Calculated properties

KGe2N3 (Cmc2_1) by an optimally tuned hybrid (PBE-based, with a spin-orbit correction) => theoretical excess of the least direct gap over the band gap, by the optimally tuned hybrid 0.00 eV
Cd2SrAs2 (P-3m1) by an optimally tuned hybrid (PBE-based, with a spin-orbit correction) => theoretical excess of the least direct gap over the band gap, by the optimally tuned hybrid 0.00 eV
Ba2BiInS5 (Cmc21) by an optimally tuned hybrid (PBE-based, with a spin-orbit correction) => theoretical excess of the least direct gap over the band gap, by the optimally tuned hybrid 0.42 eV
Sn4TiO10 (P-1) by an optimally tuned hybrid (PBE-based, with a spin-orbit correction) => theoretical excess of the least direct gap over the band gap, by the optimally tuned hybrid 0.00 eV
ilmenite-type SnZnO3 by an optimally tuned hybrid (PBE-based, with a spin-orbit correction) => theoretical excess of the least direct gap over the band gap, by the optimally tuned hybrid 0.07 eV
BiAgP2Se6 (R-3) by an optimally tuned hybrid (PBE-based, with a spin-orbit correction) => theoretical excess of the least direct gap over the band gap, by the optimally tuned hybrid 0.00 eV
Ca4Bi2O (I4/mmm) by an optimally tuned hybrid (PBE-based, with a spin-orbit correction) => theoretical excess of the least direct gap over the band gap, by the optimally tuned hybrid 0.34 eV
pyroxene ZnCaGe2O6 by an optimally tuned hybrid (PBE-based, with a spin-orbit correction) => theoretical excess of the least direct gap over the band gap, by the optimally tuned hybrid 0.16 eV